{"formula": "F-loss channel forming CFI2⁻ in DEA to gaseous CF2I2", "xc": "B2GP-PLYP-D3(BJ)//ωB97X-D3(BJ)", "remark": "not checked against measurements", "thermochemical threshold at 0 K [eV]": 2.20}
{"formula": "amorphous In-Ga-Zn oxide (In:Ga:Zn = 1:1:2)", "case": "Zn atom (bonded to 4 O; 3.72 Å from the defect) at interstitial H (charge -1; as a hydroxyl; nearest metals Zn at 2.4 Å, Zn at 2.5 Å, Zn at 2.6 Å, In at 2.8 Å and Zn at 3.1 Å)", "xc": "r²SCAN", "remark": "not checked against measurements; a learned potential made the glass; it may ionize in a larger cell; metals trap two of the electrons, and in HSE06 such forms are almost never as stable as charge +1; without the cell's charged background, about 0.2 eV higher per unit of positive charge; with the core hole its sign may differ", "Zn 1s binding energy shift in the initial-state approximation, relative to the Zn mean in the pristine film [eV]": -0.13, "initial-state ΔBE(Zn 1s) vs. the same atom without the defect [eV]": 0.11}
{"formula": "quartz (SiO2)", "sg": "No. 154", "case": "oxygen vacancy next to magnesium incorporated on the silicon sublattice, minimum-energy configuration at every charge state", "xc": "HSE06", "remark": "the supercell may bias an open shell's anisotropy; its two charges lie on unlike sites or axes; not checked against measurements", "defect level E(-1/-2) − E_v, hydrostatic strain with ΔV/V₀ = -1.5% [eV]": 5.264, "defect level E(-1/-2) − E_v, hydrostatic strain with ΔV/V₀ = +1.5% [eV]": 5.292, "thermodynamic transition level ε(-1/-2) relative to the valence band maximum under -2% biaxial strain in the (001) plane [eV]": 5.217, "thermodynamic transition level ε(-1/-2) relative to the valence band maximum under +2% biaxial strain in the (001) plane [eV]": 5.332, "CTL (-1/-2) from the valence band edge at -1% strain, [100] uniaxial loading, most favourable orientation [eV]": 5.285, "CTL (-1/-2) from the valence band edge at +1% strain, [100] uniaxial loading, most favourable orientation [eV]": 5.287}
{"formula": "amorphous indium gallium zinc oxide with an atomic ratio of In:Ga:Zn = 1:3:2", "case": "O atom (bonded to 2 Ga and 1 Zn; 3.99 Å from the defect) at interstitial H (charge -1; as H on metal; nearest metals Zn at 1.8 Å, In at 1.9 Å, Ga at 2.7 Å, In at 3.2 Å and Ga at 3.2 Å)", "xc": "LAK on r2SCAN geometries", "remark": "such values missed their lab check; a learned potential made the glass; usually not the lowest form at this charge", "¹⁷O quadrupole coupling C_Q (eQV_zz/h) [MHz]": 5.91}
{"formula": "cubic AlSb", "sg": "No. 216", "case": "antiphase boundary on (112), per-boundary average, two distinct boundaries", "xc": "r²SCAN", "remark": "not checked against measurements; the two boundaries charge each other, so it depends on their spacing", "fault energy per unit area [mJ/m²]": 603}
{"formula": "O vacancy near the interface of SiO2 on Si(001) under 1.5% biaxial tension", "case": "a-SiO2 side, 2.7 Å from interface 1, site with 2 Si nearest neighbors", "xc": "HSE06", "remark": "one site in one model", "net spin moment, q = +1 [Bohr magnetons]": 1, "closest Si–Si distance across the vacancy at charge +1 [Å]": 4.85, "largest atomic Hirshfeld spin population, on Si, charge state +1 [Bohr magnetons]": 0.43}
{"formula": "β-Ga2O3", "case": "chromium incorporated on the gallium sublattice, minimum-energy configuration at every charge state", "xc": "r²SCAN", "remark": "its two charges lie on unlike sites or axes; not checked against measurements", "E(2+/+) - E_VBM [eV]": 0.45, "pressure coefficient of ε(+2/+1) − E_V [meV/GPa]": -18, "pressure coefficient of the energy separation from the (+2/+1) level up to the CBM [meV/GPa]": 63}
{"formula": "Co(0001) (clean surface)", "case": "ordered monolayer of the carboxylic acid C7H6O2 (R-COOH → RCOO* + ½ H2, R = phenyl), grafting density 4.76 molecules/nm², 2 per simulation cell", "xc": "rev-vdW-DF2", "remark": "this kind of calculation missed its lab check; such changes were mostly too negative", "work function change upon coating [eV]": -1.79}
{"formula": "W substituting for Al at the Σ3 (112)[1-10] symmetric tilt grain boundary in CsCl-type RuAl", "case": "one solute atom per 0.87 nm²", "xc": "r²SCAN", "remark": "not checked against measurements; the host has moments that may be an artifact", "Rice-Wang strengthening energy per solute atom (positive = strengthening, negative = embrittling), solute left at its as-cleaved site [eV]": 1.27, "areal change in separation energy caused by the solute, with no solute rearrangement to other sites on the fracture surface [J/m2]": 0.23, "surface binding energy of the solute with respect to a substitutional site in bulk RuAl, solute left in place on cleavage, negative for binding [eV]": 1.01}
{"formula": "wurtzite GaN", "sg": "No. 186", "case": "hydrogen interstitial next to a nitrogen vacancy, total spin moment of 1 μB in the +1 charge state and 0 μB in the 0 charge state", "xc": "r²SCAN", "remark": "one charge is never the lowest (negative U); such values missed their lab check", "emission linewidth at 0 K for hole capture by the 0 charge state [eV]": 0.41}
{"formula": "baddeleyite-type HfO2", "case": "sulfur incorporated on the oxygen sublattice, charge 0, on the O site with 3 Hf at 2.04 to 2.14 Å, atom: O with 3 Hf at 2.03 to 2.25 Å, 2.8 Å from the defect", "xc": "r2SCAN ΔSCF", "remark": "such values missed their lab check", "O 1s binding energy shift with respect to the corresponding site in the pristine bulk [eV]": -0.30, "O 1s core-level binding energy shift relative to the average over O sites in the perfect crystal [eV]": -0.54, "initial-state O 1s binding-energy shift with respect to the corresponding site in the pristine crystal [eV]": -0.18, "ΔE_B(O 1s) due to final-state effects (vs. the same site in the pristine host) [eV]": -0.12}
{"formula": "hexagonal wurtzite Al0.67Sc0.33N having Be on 6.25% of its cation sites and compensating vacancies on 2.08% of its N sites", "case": "zero pressure, one Al29Sc16Be3N47 SQS, single-domain state", "xc": "r2SCAN+rVV10", "clamped-ion piezoelectric constant e33 [C/m2]": -0.49, "internal-strain contribution to the piezoelectric constant e33 [C/m2]": 3.06, "clamped-ion elastic constant C33 [GPa]": 360}